Computed values

Task: estimate the r2SCAN result for the (Hf(Al)–H(i)) defect complex in w-aluminum nitride (charge -1, C1 symmetry, local vibrational mode: the 2nd highest of 3).
Answer: wave number within the harmonic approximation 1503 1/cm and wavenumber ν̃ in the harmonic approximation for ²H on the defect's H site 1085 1/cm

Q: What does RPBE give for the (Al(Ge)–F(i)) defect complex in diamond-cubic germanium (at the measured lattice, charge -2, C3v symmetry, local vibrational mode: the 2nd highest of 2, 2-fold degenerate)?
A: The vibrational wavenumber in the harmonic approximation using a cell with 64 sites and a single k point is 394 1/cm.